First-principles data

tetragonal ZnAl<sub>6</sub>SiN<sub>8</sub> [P-42m, tetragonal] / PET-MAD-S 1.6 (machine-learned potential) / C<sub>44</sub>: 185.6 GPa / Poisson's ratio (Voigt–Reuss–Hill average): 0.228 / speed of sound (longitudinal, polycrystalline): 10.03 km/s / transverse elastic wave velocity in the polycrystal: 5.954 km/s / Debye temperature (elastic): 898.7 K